At the DFT-r2SCAN level, ZnMo2O6 [P321, #150] shows a heat of formation of -1.94 eV per atom. According to r2SCAN+U+rVV10, CrWF7 [P21, #4] has a calculated band gap E_g of 1.60 eV. At the DFT-r2SCAN level, Ni2Pd3 [R-3m, #166] shows a mass per unit volume of 10.69 g/cm^3, a cohesive energy of 4.32 eV per atom and a DOS(E_F) of 0.461 per eV per atom. At the DFT-r2SCAN level, Cu3GaO3 [P-1] shows a calculated smallest direct gap of 0.31 eV. According to DFT-r2SCAN, MoNiP [P4/nmm, #129] has a calculated band gap E_g of 0.00 eV. When MoNiP (Fe2P type, P-62m) is measured, the band gap is 0 eV (a metal, no gap). At the DFT-r2SCAN level, YBeGaO4 [P21/m, #11] (no spin) shows a mass per unit volume of 5.32 g/cm^3 and a cohesive energy of 6.02 eV per atom. At the DFT-PBEsol level, Co5Rh6Al5 [Pmma, #51] shows an atomic volume of 12.4 Å³ per atom. According to r2SCAN+rVV10, YAuF6 [P4/ncc] has an atomic volume of 13.1 Å³ per atom. According to r2SCAN+rVV10, NbSeO4 [P1, #1] has a mass per unit volume of 4.32 g/cm^3, an energy above the convex hull of competing phases of 51 meV atom⁻¹ and a cohesive energy of 5.43 eV per atom. According to DFT-r2SCAN, TiTaMn4 [F-43m, #216] has an atomic volume of 13.6 Å³ per atom. According to DFT-r2SCAN, HfSi2N4 [R-3m, #166] has a mass per unit volume of 6.17 g/cm^3, an energy above the convex hull of competing phases of 221 meV atom⁻¹ and a cohesive energy of 6.24 eV per atom. According to DFT-r2SCAN, MnGa2Si3 [Cmmm] has a mass per unit volume of 4.32 g/cm^3, an energy above the convex hull of competing phases of 64 meV atom⁻¹, a cohesive energy of 3.87 eV per atom and a DOS(E_F) of 0.23 per eV per atom. According to DFT-r2SCAN, Mo4CrFe3Pt8 [P4/mmm] has an atomic volume of 14.6 Å³ per atom. According to DFT-r2SCAN, Cr2MnGe [P4/nmm, #129] has a net magnetic moment μ of 0.00 μB/atom. At the r2SCAN+U level, CrMoO3 [P-3, #147] shows a mass per unit volume of 6.03 g/cm^3 and an energy above the convex hull of competing phases of 12 meV atom⁻¹. According to r2SCAN linear response, Monte Carlo, CaFe10O16 [C2221, #20] has a Curie temperature from linear response of 937 K. At the the RPA on formation and cohesion (on r2SCAN's orbitals) level, NaCrSe2 [R-3m, #166] shows a RPA formation energy of -1.05 eV per atom and a RPA cohesive energy of 3.40 eV per atom. At the DFT-r2SCAN level, Ca2YP [Immm, #71] shows an atomic volume of 33.9 Å³ per atom. According to DFT-r2SCAN, Y3Ni2Al3O12 [Ia-3d, #230] has a net magnetic moment μ of 0.30 μB/atom. According to r2SCAN+U, CaAg2VO4 [P-1, #2] has an atomic volume of 14.7 Å³ per atom. At the r2SCAN+U level, CuMoO4 [Cmcm, #63] shows a shear modulus G of 35 GPa and an E of 92 GPa. According to r2SCAN+rVV10, CsBiTe2 [R-3m, #166] has an atomic volume of 40.4 Å³ per atom. According to DFT-HSE06, Cs2MnS2 [Ibam] has a heat of formation of -1.29 eV per atom. At the DFT-r2SCAN level, Sc2Mn5 [P1, #1] shows a site magnetic moment (max.) of 4.18 μ_B, a saturation magnetisation μ_0M_s of 0.00 T, a magnitude of the spin polarisation P at the Fermi energy of 0.00 % and an energy by which FM order is favored over the best competing order of -230 meV per magnetic atom.